α-quartz SiO2(0001) with 9.7 geminal silanols per nm², band of the antisymmetric Hf-Cl stretch of Cl bonded to Hf (2 modes per cell) at the reacting site after the step O-H* + HfCl4 → O-HfCl3* + HCl, 1.4 nm² cell by rev-vdW-DF2 (remark: such values missed their lab check in r2SCAN+rVV10; the product may have lower forms; less sure, as it couples to atoms that were held) => harmonic wavenumber (intensity-weighted mean) 360 cm-1